r2SCAN+rVV10 gives a vacuum-separated ZrO2 (011) slab containing 8 cation planes and constructed from the non-centrosymmetric orthorhombic structure (space group Pca2_1) (polar axis c, with 1 H2O taken up on each face and 1 × (H⁺ taken off on the positive face and H⁺ added on the negative face) per 38 Å² cell) (remark: not checked against measurements) a layer-averaged bond length for cation layer 7 (layer 1 at the positive polar face) of 2.151 Å and a layer-averaged bond length for cation layer 8 (layer 1 at the positive polar face) of 2.101 Å. r2SCAN+rVV10 gives the 10-cation-layer free-standing (11-20) slab of hexagonal wurtzite GaN (P63mc) (with 3 H2O taken up on each face per 29 Å² cell) (remark: not checked against measurements; some molecules are loosely bound and turn easily; sensitive to the arrangement of H) a mean metal–ligand bond distance ⟨d⟩ in metal layer 7 numbered from the termination with the higher vacuum level of 1.947 Å, a mean metal–ligand bond distance ⟨d⟩ in metal layer 8 numbered from the termination with the higher vacuum level of 1.951 Å, a mean metal–ligand bond distance ⟨d⟩ in metal layer 9 numbered from the termination with the higher vacuum level of 1.934 Å and a mean metal–ligand bond distance ⟨d⟩ in metal layer 10 numbered from the termination with the higher vacuum level of 1.894 Å.